When an O atom (neighbours Ga at 1.83 Å (which has 4 O), Ga at 1.91 Å (4 O), Zn at 2.00 Å (5 O); 2.59 Å from the defect) at an O vacancy (charge 0; the missing O was bonded to 3 Ga; nearest metals Ga at 1.5 Å, Ga at 1.8 Å, Ga at 2.4 Å, Zn at 3.2 Å and Ga at 3.5 Å) in non-crystalline Ga-Zn oxide of metal composition Ga:Zn = 5:1 (1 eV broadening, energy scale calibrated to ZnO's measured peak) is calculated with LAK with a full core hole on r²SCAN geometries (remark: such values missed their lab check; a learned potential made the glass), the oxygen K-edge XAS onset (0.25 Mb cross-section threshold) is 531.94 eV, the normalized first moment of the O K-edge XAS spectrum over 528–548 eV is 538.55 eV, the photon energy of the 1st of 5 absorption maxima at the oxygen K edge is 535.2 eV, the O K-edge NEXAFS peak energy (2nd peak out of 5) is 538.0 eV, the O K-edge absorption peak energy (3rd of 5 peaks) is 540.5 eV and the photon energy of the 4th of 5 absorption maxima at the oxygen K edge is 542.7 eV. When an O atom (neighbours Ga at 1.86 Å (which has 4 O), Zn at 1.89 Å (4 O), In at 2.15 Å (6 O)) in amorphous In-Ga-Zn oxide (In:Ga:Zn = 2:1:3) (defect-free, quenched sample 6, 1 eV broadening, energy scale calibrated to ZnO's measured peak) is calculated with LAK with a full core hole on r²SCAN geometries (remark: such values missed their lab check; a learned potential made the glass), the oxygen K-edge XAS onset (0.25 Mb cross-section threshold) is 532.32 eV, the normalized first moment of the O K-edge XAS spectrum over 528–548 eV is 538.10 eV and the O K-edge NEXAFS peak energy (sole peak) is 534.7 eV. We ran LAK with a full core hole on r²SCAN geometries on an O atom (of a hydroxyl; neighbours Ga at 1.85 Å (which has 4 O), Zn at 2.20 Å (4 O), In at 2.22 Å (5 O); H at 1.015 Å; 1.01 Å from the defect) at interstitial H (charge +1; as a hydroxyl; nearest metals Ga at 2.5 Å, In at 2.7 Å, Zn at 2.7 Å, Zn at 2.7 Å and Zn at 2.9 Å) in amorphous In-Ga-Zn oxide (In:Ga:Zn = 1:1:2) (1 eV broadening, energy scale calibrated to ZnO's measured peak) (remark: such values missed their lab check; a learned potential made the glass) and found that its oxygen K-edge XAS onset (0.25 Mb cross-section threshold) is 533.38 eV, its normalized first moment of the O K-edge XAS spectrum over 528–548 eV is 539.96 eV and its O K-edge NEXAFS peak energy (sole peak) is 539.4 eV. When an O atom (neighbours In at 2.12 Å (which has 5 O), In at 2.18 Å (6 O), In at 2.22 Å (5 O), In at 2.23 Å (6 O); 2.38 Å from the defect) at an O vacancy (charge +2; the missing O was bonded to 3 In and 1 Zn; nearest metals Zn at 1.9 Å, In at 2.1 Å, In at 2.4 Å, In at 2.9 Å and In at 3.3 Å) in non-crystalline In-Zn oxide of metal composition In:Zn = 2:1 (1 eV broadening, energy scale calibrated to ZnO's measured peak) is calculated with r²SCAN with a full core hole (remark: such values missed their lab check; a learned potential made the glass; includes a lasting rearrangement of the glass), the oxygen K-edge XAS onset (0.25 Mb cross-section threshold) is 531.53 eV, the normalized first moment of the O K-edge XAS spectrum over 528–548 eV is 538.20 eV, the photon energy of the 1st of 3 absorption maxima at the oxygen K edge is 533.4 eV, the O K-edge NEXAFS peak energy (2nd peak out of 3) is 535.7 eV and the O K-edge absorption peak energy (3rd of 3 peaks) is 538.4 eV.